First-principles data

ordered Cd₀.₅Zn₀.₅S (Pmc2₁) by DFT-r2SCAN -> single-crystal elastic constant C11 98.9 GPa, single-crystal elastic constant C12 53.5 GPa, single-crystal elastic constant C13 43.6 GPa, single-crystal elastic constant C22 104 GPa, single-crystal elastic constant C23 48.4 GPa, single-crystal elastic constant C33 120 GPa
Mg-Ga-Al compound MgGaAl₁₄ (Amm2) by DFT-r2SCAN -> formation energy 0.05 eV/atom
manganese iridium sulfide MnIrS₃ (R3̄) by DFT-r2SCAN -> bulk modulus 104 GPa
Rb₂Hg₂Te₂Se (C2/m) by r2SCAN+rVV10 -> hole effective mass along the b axis 0.30 m_e, hole effective mass at 7° from the a axis 2.7 m_e, hole effective mass at 7 degrees from the direction perpendicular to the ab plane 5.7 m_e